At the r2SCAN level, NaPaO3 (space group Pm-3m, #221) shows a volume of 16.2 Å³ per atom.

According to HSE06 with spin-orbit coupling, Mg2SnSiP4 (space group I-4) has an excess of the least direct gap over the band gap by HSE06 with spin-orbit coupling of 0.00 eV and a narrowing of HSE06's band gap by spin-orbit coupling of 0.01 eV.